Computed values

(0001)-oriented α-Al$_{2}$O$_{3}$ with its surface hydroxylated to 15.3 bridging OH per nm², C atom (in C2F3O2; bonded to 2 O and C) of the adsorbed product of the step OH* + CF3COOH → O2CCF3* + H2O, at a coverage of 0.73/nm²; r2SCAN+rVV10 (remark: the product may have lower forms); min. C-O bond distance 1.22 Å; max. C-O bond distance 1.29 Å; r(C-C) 1.57 Å; height along the surface normal, measured from the adsorbate-free slab's topmost heavy atom 1.6 Å